DFT results

1. SnSi₅C₆ (P3m1, trigonal): PET-MAD-S 1.6 (machine-learned potential) lowest optical phonon at the zone centre (negative if imaginary) 92.61 cm⁻¹
2. Ga₄Te (P4̄2₁c, tetragonal): PET-OMat-S (machine-learned potential) (remark: doubtful: it relaxed to a cell whose proportions differ from the given one's by over 8%) lowest optical phonon at the zone centre (negative if imaginary) -34.87 cm⁻¹